DFT results

## RhAs [Pnma], (100) surface, 14.1 Å film
LDA results
electron work function: 5.18 eV

## Sn2Ta5V [P-4m2], Mo replacing vanadium (Mo_V), sublattice concentration 1/4
AM05 results
average DOS within approximately ±0.4 eV of the Fermi level: 1.040 states/eV per atom

## AlCu3Ni4 [I4/mmm]
PBEsol results
ΔEf: -0.18 eV/atom

## (010) ordered In0.4Al0.6P0.6As0.4 surface [Cm], t_film = 6.1 Å
PBEsol results
surface energy σ: 0.82 J m⁻²

## CTaW [P-3m1], neutral Ta vacancy defect (v_Ta) (site 1 of 2), 48-atom supercell, referenced to the pure elements
PBEsol results
formation energy E_f: 4.71 eV

## ordered Sn0.5Ge0.5S0.5Te0.5 [Pm], two-dimensional (2D) nanosheet, 1L nanosheet
rVV10 results
energy of cleavage: 0.59 J m⁻²

## β-FeO4S, neutral O vacancy defect (v_O) (1-fold site), 48-atom supercell, referenced to the pure elements
r²SCAN results
formation energy E_f: 3.04 eV

## (110) NbRu4Ti3 surface [P4/mmm], t_film = 10.8 Å
r²SCAN results
calculated energy band gap: 0.00 eV

## (110) AlCr2Mn3 surface [P4/mmm], t_film = 5.9 Å
PBEsol results
remark: doubtful
⟨dNN⟩: 2.379 Å
slab thickness between the outermost nuclei: 4.610 Å
minimum distance between any two atoms: 2.312 Å

## Hf2S6Sn, neutral Hf vacancy defect (v_Hf) in a sheet, 36-atom supercell, referenced to the pure elements
r²SCAN results
formation energy E_f: 7.68 eV

## Al3CaGe2PdSr2 [Amm2]
MACE-MPA-0 (machine-learned potential) results
compression modulus: 51 GPa

## (110) CrN5Ti4 surface [I4/mmm], t_film = 8.4 Å
r²SCAN results
remark: not the ground state
surface energy σ: 1.41 J m⁻²